Calculated properties

Calculations on ReSSe in F-43m with GGA-PBEsol yield an electron effective mass of 0.43 m_e.
With HISS+SOC, we obtain for Rh<sub>2</sub>PtTi<sub>2</sub>Al<sub>2</sub> in #160 (superlattice with 1/1 periodicity) (remark: doubtful) an electron effective mass of 1.51 m_e.
With TASK, we obtain for Sr<sub>2</sub>H<sub>2</sub>O<sub>2</sub>ClBr in #156 an electron effective mass of 0.45 m_e.
With MGGAC, we obtain for M-fergusonite LuNbO<sub>4</sub> (remark: doubtful) an electron effective mass of 1.74 m_e.
With r²SCAN, we obtain for AgCdInS<sub>3</sub> in #8 an electron effective mass of 0.13 m_e.
With TASK, we obtain for CaPb<sub>2</sub>Se<sub>3</sub> in #71 an electron effective mass of 0.25 m_e.
With LDA, we obtain for SnPbO2 in Pm (1 + 1 superlattice) an electron effective mass of 0.30 m_e.
Calculations on 4H-SnS2 in P63mc with r²SCAN+D3(BJ) yield an electron effective mass of 0.40 m_e.